Calculated properties

1. W(CO)6 adsorbed on bare Mo(110), coverage 0.89 per nm², intact: r2SCAN+rVV10 (remark: partly dissociated, with a bond stretched by over 18%) length of the shortest adsorbate-to-surface W-Mo bond 2.69 Å, length of the shortest adsorbate-to-surface C-Mo bond 2.02 Å, length of the shortest adsorbate-to-surface O-Mo bond 2.12 Å, largest adsorption-induced change in W-C bond length 0.408 Å, largest adsorption-induced change in C-O bond length 0.220 Å